Computed values

crystal, space group, functional, remark, result
Zr3CN2, I4/mmm, DFT (PBEsol), without LO-TO splitting, highest phonon wavenumber at q = 0 (without LO–TO splitting) 556 cm-1
TaVAl6, Cmmm, DFT (PBE), -, bulk modulus 126 GPa